When ScInW₂O₈ (space group P-3m1) is calculated with r²SCAN+U, the valence-band separation Ev1 − Ev2 is 0.98 eV.
When Zr5Ti (space group Amm2) is calculated with r²SCAN, the CIELAB lightness is 83, the redness (a*) is 0.00, the b* value is 1 and the C* is 1.